Calculated properties

Task: estimate the PBEsol ΔSCF on r2SCAN+rVV10 geometries result for a Si atom (bonded to N and 3 C) of intact adsorbed SiMe3(NMe2) on pristine (0001) facet of hexagonal-phase La2O3 (adsorption density 0.83 nm⁻²) (remark: its lab check passed, but had no case like this; a little less sure, as it converged slowly).
Answer: core-level Si 2p3/2 binding energy (from the vacuum level of the adsorbate-free surface, calibrated to one measured line) 105.51 eV

Task: estimate the HSE06 result for monoclinic (P21/c) Hf0.5Zr0.5O2 with La on 6.25% of the cation sites and H on 3.12% of the anion sites (stress-free, one quasi-random Hf15Zr15La2O62H2 cell) (remark: not checked against measurements).
Answer: mean optical permittivity 4.40